gas-phase ligand-exchange TS for Pt(CH2CHCH2)2 + AlH3 → PtH(CH2CHCH2) + AlH2(CH2CHCH2), spin multiplicity 1, reaction step 1/2 by ωB97X-D3(BJ) -> scissile Pt–C bond distance 2.14 Å, Pt-C MBO (bond broken on reaction) 1.26, scissile Al–H bond distance 1.82 Å, Al-H MBO (bond broken on reaction) 0.51, platinum–hydrogen distance for the bond that the reaction forms 1.74 Å, MBO of the Pt–H bond that forms in the reaction 0.46